First-principles data

Within r2SCAN+rVV10, ZnTe in F-43m is found to have a bulk modulus B_0 of 52 GPa. In the lab, ZnTe (F-43m) shows a bulk modulus of 51 GPa (cubic ZnS type, mean cation polyhedral modulus, equals crystal's by symmetry).
GaUCl5 in C2/c was studied in r2SCAN+U, where its ⟨V_Bader⟩(Ga) equals 26.1 Å^3, its ⟨V_Bader⟩(U) equals 19.2 Å^3 and its ⟨V_Bader⟩(Cl) equals 34.9 Å^3.
Within r2SCAN+U, NiB4O7 in Cmcm is found to have a maximum integrated spin magnetization within an atomic sphere of 1.71 μ_B.
Within r2SCAN + spin-orbit coupling, (NH4)3P3O6N3H3·H2O in P21 is found to have a valence-band spin splitting of 0.00 meV and a conduction-electron spin splitting of 0.00 meV.